First-principles data

[HSE06] D024 TiPd₃ [P6₃/mmc, hexagonal], Au_Pd (site 1 of 2), substitution level 1/36: DOS within ~0.4 eV of EF = 0.310 states/eV per atom
[HSE06+D3(BJ)] MgSn3Zn4O8 [Pm], N substituting for O (site 8 of 8), 1 in 16 (remark: doubtful: the cell isn't fully relaxed): energy of substitution = 3.9 eV
[r2SCAN] In5GaN6 [P2], Al substituting for In (site 2 of 3), 1 in 10: energy of substitution = -2.5 eV
[PBEsol] monoclinic Au6 In2 Sn1 [C2/m, monoclinic]: lowest optical phonon frequency at Γ (imaginary shown as negative) = 14.88 1/cm
[r2SCAN+rVV10] Co5Ni3 [Cmmm]: DOS within ~0.4 eV of EF = 0.878 states/eV per atom, spin polarisation near the Fermi level = -69.89 %, maximum local spin moment = 1.984 μB
[r2SCAN] inverse spinel Mg2TiO4 [Imma], P substituting for O (next to 3 Mg and 1 Ti), 1 in 16: theoretical largest energy gap near the Fermi level = 0.982 eV, theoretical E_LUMO − E_HOMO = 0.139 eV
[PBEsol] In2Al5P3As4 [P1], neutral In vacancy (next to 1 As and 3 P), 42-atom cell: mean outward displacement of first-shell atoms from the defect site = -0.306 Å, maximum change in position of a host atom = 0.404 Å
[WC] Rb2NbF2Br4 [C2/m]: formation energy from the elements = -2.1 eV atom⁻¹